DFT results

Formula  Space group  Case  Method  Result
LiPd2Sn  Fm-3m  (110) surface  RPBE  DFT-RPBE adsorption energy E_ads of C 3.776 eV; CH3 adsorption energy using the revised PBE functional of Hammer, Hansen and Nørskov 1.27 eV; RPBE-calculated ΔE_ads(C) − ΔE_ads(CH3) 2.50 eV
orthorhombic Mn2Co3Al(010) surface  Cmmm, orthorhombic  -  RPBE  DFT-RPBE adsorption energy E_ads of C 1.153 eV; CH3 adsorption energy using the revised PBE functional of Hammer, Hansen and Nørskov 0.48 eV; RPBE-calculated ΔE_ads(C) − ΔE_ads(CH3) 0.68 eV
MoSi2-type Zr2Pd(110) surface  I4/mmm, tetragonal  -  RPBE  DFT-RPBE adsorption energy E_ads of C 0.15 eV
rhombohedral HfZr4N5(01-12) surface  R-3m, rhombohedral  -  RPBE  DFT-RPBE adsorption energy E_ads of C 3.23 eV